{"compound": "Ti₉Mo₆N₁₄", "space_group": "No. 193", "system": "neutral nitrogen monovacancy (VN), N-rich", "method": "DFT-r2SCAN", "formation energy [eV]": 1.51}
{"compound": "Ta2Se", "space_group": "P4/nmm", "method": "DFT-r2SCAN", "bulk modulus [GPa]": 65}
{"compound": "Ta2Ge3", "space_group": "I4/mmm", "system": "(001) surface", "method": "the study of adsorption in HSE06 (starting from r2SCAN's structures)", "adsorption energy of H by HSE06 [eV]": 0.35, "adsorption energy of Cl by HSE06 [eV]": -0.52, "adsorption energy of H less that of Cl by HSE06 [eV]": 0.88}
{"compound": "Ti4Ni3Pd9", "space_group": "Amm2", "method": "DFT-r2SCAN", "net magnetic moment [μB/atom]": 0.00}
{"compound": "dimanganese trioxide (Mn₂O₃)", "space_group": "No. 148", "method": "DFT-HSE06", "calculated band gap [eV]": 2.06, "lab value": "Mn2O3 (ζ, perovskite, P-1): band gap = 0.45 eV (direct)"}
{"compound": "Ag₃ScSb₂S₆", "space_group": "No. 146", "method": "r2SCAN+rVV10", "density [g/cm³]": 4.46, "energy above competing phases [meV/atom]": 68, "cohesive energy [eV/atom]": 3.73}
{"compound": "SrSn₂P₂", "space_group": "No. 166", "method": "r2SCAN+rVV10", "formation energy [eV/atom]": -0.62}
{"compound": "Sr₄Mg₂₀Ge₁₅", "space_group": "No. 83", "method": "DFT-r2SCAN", "density [g/cm³]": 3.55, "cohesive energy [eV/atom]": 2.95, "states at Fermi level [per eV per atom]": 0.241}